First-principles data

According to r2SCAN meta-GGA, a (011)-oriented Pd2 V1 surface (#71) (outermost layer Pd, subsurface V) has a work function of 4.7 eV.
At the r2SCAN meta-GGA level, the (10-12) surface of BiFeIrO6 (P-31c) (ending in O over O, O and O) shows a work function of 6.2 eV.
According to r2SCAN meta-GGA, a (001)-oriented Pt1 Y1 Zn1 surface (#62) (outermost layer Y, subsurface Pt) has a work function of 3.0 eV.
According to r2SCAN meta-GGA, a (001)-oriented N2 Sc1 Zr2 surface (#71) (outermost layer half a layer of Sc, subsurface N) has a work function of 2.7 eV.